Within r2SCAN + SOC, rhombohedral Fe3GaC in R-3m is found to have an orbital moment μ_L of Ga for spins parallel to the c axis of -0.003 μB and a m_L(Ga) with spins along the a direction of 0.002 μB.
Within r2SCAN, the 193Ir Mössbauer spectrum of tetragonal TiRhIrGe in I-4m2 is found to have a quadrupole splitting ΔE_Q of Ir of -0.02 mm/s, a principal component of the electric field gradient at the iridium site of -0.116 ×10²¹ V/m² and an EFG asymmetry parameter η at the Ir site of 0.00.